Calculated properties

| formula | symmetry | functional | result |
|---|---|---|---|
| cubic Au2Na | Fd-3m | PBEsol+SOC | electron phonon coupling lambda 0.23; three lowest branches share of lambda 35 %; superconducting temperature 0.00 K; superconducting temperature anisotropic 0.00 K; Sommerfeld coefficient with phonon enhancement 2.2 mJ/(K² mol of formula units); states of both spins at Fermi level 0.25 per eV per atom |
| hexagonal RhNd2Si3 | P6/mmm | DFT-r2SCAN | electron phonon coupling lambda 0.47; three lowest branches share of lambda 15 %; superconducting temperature without 4f moments 0.98 K; superconducting temperature anisotropic without 4f moments 1.4 K; superconducting temperature by McMillan's formula without 4f moments 1.1 K; superconducting temperature by Allen and Dynes formula without 4f moments 1.2 K |
| cubic Cr2AgTe4 | Fd-3m | DFT-PBEsol | electron phonon coupling lambda (carriers by spin, minority) 0.20; transport electron phonon coupling (carriers by spin, minority) 0.20 |
| tetragonal Ga2Rh3Nb | P4/mmm | DFT-r2SCAN | electron phonon coupling lambda 0.35; three lowest branches share of lambda 49 %; superconducting temperature 0.00 K; superconducting temperature anisotropic 2.0 K; Sommerfeld coefficient with phonon enhancement 6.1 mJ/(K² mol of formula units); states of both spins at Fermi level 0.32 per eV per atom |
| orthorhombic RhNi3Sc4 | Pmmm | DFT-r2SCAN | electron phonon coupling lambda 0.24; three lowest branches share of lambda 27 %; superconducting temperature 0.00 K; superconducting temperature anisotropic 0.00 K; Sommerfeld coefficient with phonon enhancement 14 mJ/(K² mol of formula units); states of both spins at Fermi level 0.60 per eV per atom |
| tetragonal BiLaS | P4/nmm | DFT-r2SCAN | electron phonon coupling lambda 0.25; three lowest branches share of lambda 27 %; superconducting temperature 0.00 K; superconducting temperature anisotropic 0.00 K; Sommerfeld coefficient with phonon enhancement 1.1 mJ/(K² mol of formula units); states of both spins at Fermi level 0.13 per eV per atom |
| tetragonal ZnBa2 | I4/mmm | DFT-r2SCAN | electron phonon coupling lambda 0.49; three lowest branches share of lambda 40 %; superconducting temperature 0.53 K; superconducting temperature anisotropic 0.72 K; superconducting temperature by McMillan's formula 0.59 K; superconducting temperature by Allen and Dynes formula 0.60 K |
| hexagonal Pd6Sr2As3 | P-62m | DFT-r2SCAN | electron phonon coupling lambda 0.15; three lowest branches share of lambda 21 %; superconducting temperature 0.00 K; superconducting temperature anisotropic 0.00 K; Sommerfeld coefficient with phonon enhancement 6.6 mJ/(K² mol of formula units); states of both spins at Fermi level 0.22 per eV per atom |